According to WC, orthorhombic Cd3Mg2S4Se in Imm2 has an electron effective mass of 0.17 mₑ.
According to GGA-PBEsol, tetragonal MoRuTaV in P4mm has a bulk modulus B_0 of 257 GPa.